Computed values

Task: estimate the HSE06 result for the La-Si pair (La_Hf–Si_Hf) in ordered Hf0.5Zr0.5O2 (Pc, No. 7) (ordered mixed crystal).
Answer: net spin moment (charge 0) 1 μB

Task: estimate the HSE06 result for the (001) facet of Zn3P2S8 (P-4n2, No. 118) (top layer half a plane of Zn, then Zn and 2 S, from the bulk band edges).
Answer: ionization energy 7.3 eV